Calculated properties

HSE06 hybrid DFT predicts that a tungsten–vacancy defect pair (W$_{\mathrm{Hf}}$–V$_{\mathrm{Hf}}$) in ordered Hf$_{0.5}$Zr$_{0.5}$O$_{2}$ (space group Pc) (an ordered alloy) (remark: some electrons of W_Hf–v_Hf(-7) may be the host's own; W_Hf–v_Hf(-7) may not be converged; W_Hf–v_Hf can rearrange into a lower defect; a level of W_Hf–v_Hf may be missing) has a metastable (6-/7-) CTL above the VBM of 5.30 eV and a metastable (6-/7-) CTL below the CBM of 0.29 eV.
HSE06 hybrid DFT gives a chlorine–magnesium defect pair (Cl$_{\mathrm{O}}$–Mg$_{\mathrm{Al}}$) in α-Al$_{2}$O$_{3}$ a metastable (2+/1+) CTL above the VBM of 0.68 eV, a metastable (2+/1+) CTL below the CBM of 7.42 eV, a metastable (1+/0) CTL above the VBM of 0.51 eV and a metastable (1+/0) CTL below the CBM of 7.59 eV.
HSE06 hybrid DFT predicts that interstitial H next to interstitial H in cubic Y2O3 (space group Ia-3) has a metastable (2+/1+) CTL above the VBM of 4.90 eV, a metastable (2+/1+) CTL below the CBM of 0.75 eV, a metastable (1+/0) CTL above the VBM of 1.42 eV, a metastable (1+/0) CTL below the CBM of 4.24 eV, a metastable (0/1-) CTL above the VBM of 5.60 eV and a metastable (0/1-) CTL below the CBM of 0.05 eV.
r2SCAN meta-GGA gives substitutional boron on the beryllium site in wurtzite BeO (space group P6$_{3}$mc) a metastable (1+/0) CTL above the VBM of 7.21 eV, a metastable (0/1-) CTL above the VBM of 6.06 eV, a metastable (1-/2-) CTL above the VBM of 7.96 eV and a metastable (2-/3-) CTL above the VBM of 7.30 eV.
HSE06 hybrid DFT gives a barium–vacancy defect pair (Ba$_{\mathrm{Hf}}$–V$_{\mathrm{O}}$) in monoclinic HfO$_{2}$ (remark: the host may rearrange around Ba_Hf–v_O(+2); a lower state of Ba_Hf–v_O(+2) may be missing) a metastable (2+/1+) CTL above the VBM of 1.20 eV and a metastable (2+/1+) CTL below the CBM of 4.48 eV.
HSE06 hybrid DFT gives a fluorine–germanium defect pair (F$_{\mathrm{O}}$–Ge$_{\mathrm{La}}$) in hexagonal La$_{2}$O$_{3}$ a metastable (3-/4-) CTL above the VBM of 4.23 eV and a metastable (3-/4-) CTL below the CBM of 1.08 eV.
HSE06 hybrid DFT predicts that a nitrogen–sulfur defect pair (N$_{\mathrm{C}}$–S$_{\mathrm{C}}$) in cubic diamond (C) (remark: N_C–S_C(-1) has rearranged away from the named sites) has a metastable (0/1-) CTL above the VBM of 4.05 eV and a metastable (0/1-) CTL below the CBM of 1.26 eV.
r2SCAN meta-GGA gives a gallium–silicon defect pair (Ga$_{\mathrm{Zr}}$–Si$_{\mathrm{Zr}}$) in monoclinic ZrO$_{2}$ (space group P2$_{1}$/c) (remark: some electrons of Ga_Zr–Si_Zr(-3) may be the host's own; the host may rearrange around Ga_Zr–Si_Zr(-3)) a metastable (2-/3-) CTL above the VBM of 4.35 eV.